First-principles data

BAs (space group F-43m) doped with Si to 2.3×10²¹ cm⁻³ (6.25% substitution of As), periodic dopants in charge state q = 0, undoped lattice parameters from r2SCAN, w/o SOC by HSE06 on r2SCAN geometries (remark: not checked against measurements) -> shift of the valence band edge on doping (aligned at the host's cores) 0.278 eV, spectral weight kept by the valence band edge 98 %, share of the valence band edge on Si 4.3 %, shift of the conduction band edge on doping (aligned at the host's cores) 0.128 eV, spectral weight kept by the conduction band edge 99 %, share of the conduction band edge on Si 2.4 %
Ru(CH2CHCH2)2 + CH3OH → RuH(CH2CHCH2)2(CH3O) (gas phase, oxidative addition) by transition-state theory with Eckart tunneling on ωB97M-V//ωB97X-D3(BJ) (remark: this method missed its lab check on rates; may be far slower at low pressure) -> log10 of the reaction probability per collision (100 °C, high-pressure limit) -9.8, log10 of the reaction probability per collision (200 °C, high-pressure limit) -8.9, log10 of the reaction probability per collision (300 °C, high-pressure limit) -8.3, log10 of the reaction probability per collision (400 °C, high-pressure limit) -7.8
amorphous ternary oxide containing indium and zinc in a mole ratio of 1 to 2, O atom (bonded to 1 In and 3 Zn; 2.74 Å from the defect) at interstitial H (charge -1; as a hydroxyl; nearest metals Zn at 2.3 Å, Zn at 2.4 Å, In at 2.8 Å, Zn at 3.0 Å and In at 3.0 Å) by DFT-r2SCAN (remark: such values missed their lab check; a learned potential made the glass; it may ionize in a larger cell; metals trap two of the electrons, and in HSE06 such forms are almost never as stable as charge +1) -> quadrupole coupling C_Q of ¹⁷O 2.82 MHz, field-gradient asymmetry η 0.65
MgF2(110), reaction Mg(en)* + 2 F* → Mg vacancy + MgF2(en)(g) (en = ethylenediamine) at a top Mg atom (originally bonded to 5 F), 1.58 nm² supercell by rev-vdW-DF2//r2SCAN+rVV10 (remark: not checked against measurements) -> desorption energy of the etch product 5.89 eV
HfC (Fm-3m), Ru migration by the interstitial mechanism by PBEsol on r2SCAN geometries (remark: not checked against measurements) -> migration barrier (in all three dimensions) 0.77 eV, solution energy at the highest saddle (against bulk Ru) 9.56 eV
reaction HI* → H* + I* on Ir(111) precovered with 2.5 Me-amd per nm², 1.61 nm² cell, Me-amd: N,N'-dimethylacetamidinate by RPBE//rev-vdW-DF2 (remark: the saddle is mainly another motion than the bond's breaking) -> activation barrier from the adsorbed reactant 0.23 eV, reverse activation barrier from the separately adsorbed products 1.64 eV
ReF6 + AlCl3 → ReClF5 + AlCl2F (gas-phase ligand exchange) by PBE0-D3(BJ)//ωB97X-D3(BJ) (remark: not checked against measurements; strong spin-orbit coupling is left out) -> reaction enthalpy at 298 K -16.1 kJ/mol
monoclinic HfO2, Ca substituting for Hf complexed with N substituting for O, charge +1, spin 1, on the O site with 3 Hf at a mean 2.08 Å, about C1 symmetry, nucleus: O with 3 Hf at 2.07 to 2.12 Å, 2.55 Å from the atom with the most spin by r2SCAN on HSE06 geometries (remark: in a test radical the isotropic part was over 25% off the all-electron value) -> isotropic ¹⁷O hyperfine coupling a -10.7 MHz, axial ¹⁷O hyperfine coupling b (A∥ = a + 2b) -5.92 MHz